When the boron-boron pair (BMg–BMg) in rock salt MgO (charge -1, spin 1/2, about C2v symmetry, nucleus: Mg with 6 O at 1.91 to 2.14 Å, 4.4 Å from the atom with the most spin, mean of 2 alike) is calculated with r2SCAN on HSE06 geometries, the C_Q(²⁵Mg) is -14.7 MHz and the atomic spin population (Voronoi partitioning) is 0.007 electrons.